DFT results

crystal & system & method & remark & result \\
\hline
Re2 cluster adsorbed on clean InP(110) & best structure found, including reacted configurations & r2SCAN+rVV10 & this method missed its lab check; may include a change of the surface itself; an atom lies within the surface; it reacts with the surface, and a lower structure may well be missing & Eb/n relative to isolated adatoms (positive = attractive) 1.03 eV; energy per atom relative to the bulk metal 2.37 eV; average energy per atom needed to remove all atoms of the cluster from the surface to vacuum as free atoms 5.59 eV \\
Nb_3 cluster adsorbed on Mo(110) & lowest-energy geometry found, no chemical reaction with the support & PBEsol & the same calculation in r2SCAN+rVV10 missed its lab check & Eb/n relative to isolated adatoms (positive = attractive) 0.46 eV; energy cost of splitting off one atom as an isolated adatom 0.76 eV; energy per atom relative to the bulk metal 0.40 eV \\
Nb3 cluster on defective freestanding 1L-MoS2, with 1 of every 16 top-face S atoms missing & lowest-energy geometry found, no chemical reaction with the support & rev-vdW-DF2 & the same calculation in r2SCAN+rVV10 missed its lab check; each separated part has a vacancy of its own; rests on an intact structure that is metastable against reacting with the surface; the flat form isn't level & Eb/n relative to isolated adatoms (positive = attractive) -0.54 eV; energy cost of splitting off one atom as an isolated adatom -1.02 eV \\
Rh_4 on bare La2O3(0001) (hexagonal phase) & lowest-energy geometry found, no chemical reaction with the support & PBEsol & the same calculation in r2SCAN+rVV10 missed its lab check & Eb/n relative to isolated adatoms (positive = attractive) 1.25 eV; energy cost of splitting off one atom as an isolated adatom 2.45 eV; energy per atom relative to the bulk metal 2.32 eV; average energy per atom needed to remove all atoms of the cluster from the surface to vacuum as free atoms 4.35 eV; fragmentation energy, N → 2 + 2 atoms, both fragments adsorbed 3.07 eV \\